Calculations on the recoil ejection of Cl from the surface of Si(111), with one H on each top Si atom, then modified (added HCl: 2.6 per nm²) (kick along the outward normal to the Cl atom, which has 1 Cl-Si bond to the surface and is outermost, 1.15 nm² cell at 0 K, one trajectory after a recoil of 3.997 eV, the departing fragment being the kicked atoms with any ligands that hung on them, less any that have broken away) with r²SCAN molecular dynamics yield a Δz(t = 12.9 fs) of the outgoing fragment of 0.59 angstrom, a Δz(t = 23.67 fs) of the outgoing fragment of 1.02 angstrom, a Δz(t = 39.07 fs) of the outgoing fragment of 1.52 angstrom, a Δz(t = 65.47 fs) of the outgoing fragment of 2.02 angstrom, a Δz(t = 98.47 fs) of the outgoing fragment of 2.50 angstrom and a Δz(t = 212.87 fs) of the outgoing fragment of 3.01 angstrom.
With r²SCAN molecular dynamics, we obtain for the recoil ejection of Hf from the surface of hydroxylated monoclinic HfO2(-111), with 2.3 terminal OH, 2.3 bridging OH and 2.3 H2O per nm² (kick along the outward normal to the Hf atom, which has 6 Hf-O bonds to the surface and lies 2.31 Å below the highest atom, 1.31 nm² cell at 0 K, one trajectory after a recoil of 20.85 eV, the departing fragment being the kicked atoms with any ligands that hung on them, less any that have broken away) (remark: may be off, as the trajectory didn't conserve energy well) a Δz(t = 11.8 fs) of the outgoing fragment of 0.55 angstrom, a Δz(t = 23.8 fs) of the outgoing fragment of 1.06 angstrom, a Δz(t = 35.8 fs) of the outgoing fragment of 1.50 angstrom, a Δz(t = 52.3 fs) of the outgoing fragment of 2.02 angstrom, a Δz(t = 70.3 fs) of the outgoing fragment of 2.51 angstrom and a Δz(t = 94.3 fs) of the outgoing fragment of 3.02 angstrom.